DFT results

Calculations on the Hf-Zr-Rh compound Hf3ZrRh2 in P4mm, no. 99 with HSE06 yield a volume per atom of 18.8 Å³ per atom.
Calculations on indium nitride (In5N4) in R-3m, no. 166 (lattice parameters set to Sc5N4 values) with LDA yield a density of electronic states g(E) within roughly 0.2 eV on either side of the Fermi level of 0.068 states/eV per atom.
With LDA, we obtain for CoSrO6Br in P312, no. 149 (uniaxial strain ∥ [0001]: +1%, transverse dimensions constant) a computed bandgap energy of 0.81 eV.
Calculations on magnesium boronitride (Mg3BN3) in P6_3/m, no. 176 with r2SCAN yield a computed bandgap energy of 2.62 eV.